Calculated properties

HSE06 hybrid DFT run on Ba₂F₂O₂ [No. 12] finished: electronic dielectric constant = 2.59, real part of the refractive index = 1.61, birefringence = 0.068, below-gap reflectance = 0.055, electronic polarizability αe = 9.35 Å³ per formula unit
r2SCAN meta-GGA run on Al₂K₂O₇Sb₂ [No. 164] finished: electronic dielectric constant = 3.01, ionic dielectric constant ε_ion = 4.09, real part of the refractive index = 1.73, birefringence = 0.106, below-gap reflectance = 0.072, electronic polarizability αe = 21.3 Å³ per formula unit
r2SCAN meta-GGA run on tantalum niobium oxide Ta₉NbO₂₅ [No. 82] finished: electronic dielectric constant = 4.66, ionic dielectric constant ε_ion = 30.3, real part of the refractive index = 2.16, birefringence = 0.067, below-gap reflectance = 0.135, electronic polarizability αe = 62.9 Å³ per formula unit
HSE06 hybrid DFT run on Ba₂Cl₂CoO₆Se₂ [No. 58] finished: electronic dielectric constant = 3.28, real part of the refractive index = 1.81, birefringence = 0.078, below-gap reflectance = 0.083, electronic polarizability αe = 23.9 Å³ per formula unit
HSE06 hybrid DFT run on Se₂Te [No. 5] finished: electronic dielectric constant = 13.4, real part of the refractive index = 3.66, birefringence = 0.889, below-gap reflectance = 0.325, electronic polarizability αe = 16.6 Å³ per formula unit
r2SCAN meta-GGA run on defect pyrochlore AgO₃Sb (remark: has imaginary modes) finished: electronic dielectric constant = 4.25, real part of the refractive index = 2.06, birefringence = 0.000, below-gap reflectance = 0.120, electronic polarizability αe = 8.44 Å³ per formula unit, largest ωLO among the polar modes = 776 cm^-1
r2SCAN meta-GGA run on CHf₂N₄ [No. 164] finished: electronic dielectric constant = 5.95, ionic dielectric constant ε_ion = 11.4, real part of the refractive index = 2.44, birefringence = 0.335, below-gap reflectance = 0.175, electronic polarizability αe = 12.8 Å³ per formula unit
r2SCAN+U and HSE06 run on AlMoF6 [Fm-3m] (remark: has imaginary modes) finished: electronic dielectric constant = 2.04, real part of the refractive index = 1.43, birefringence = 0.000, below-gap reflectance = 0.031, electronic polarizability αe = 7.06 Å³ per formula unit, largest ωLO among the polar modes = 747 cm^-1
r2SCAN and r2SCAN+rVV10 run on zincblende CdSe finished: electronic dielectric constant = 6.53, ionic dielectric constant ε_ion = 3.34, real part of the refractive index = 2.56, birefringence = 0.000, below-gap reflectance = 0.191, electronic polarizability αe = 8.79 Å³ per formula unit; vs observed: CdSe (P63mc): electronic permittivity 6.2, refractive index 2.5 (infrared transparency range), size of the birefringence 0.019 (single crystal, positive uniaxial)
r2SCAN meta-GGA run on GeMg₆O₈ [No. 225] finished: electronic dielectric constant = 2.99, ionic dielectric constant ε_ion = 5.71, real part of the refractive index = 1.73, birefringence = 0.000, below-gap reflectance = 0.072, electronic polarizability αe = 14.1 Å³ per formula unit
r2SCAN and r2SCAN+rVV10 run on silver zinc gallium telluride AgZnGaTe₃ [No. 8] finished: electronic dielectric constant = 9.46, ionic dielectric constant ε_ion = 2.30, real part of the refractive index = 3.08, birefringence = 0.030, below-gap reflectance = 0.259, electronic polarizability αe = 31.2 Å³ per formula unit
r2SCAN+U and HSE06 run on sodium titanium chloride Na₂Ti₃Cl₈ [No. 12] finished: electronic dielectric constant = 2.86, ionic dielectric constant ε_ion = 2.02, real part of the refractive index = 1.69, birefringence = 0.126, below-gap reflectance = 0.066, electronic polarizability αe = 29.1 Å³ per formula unit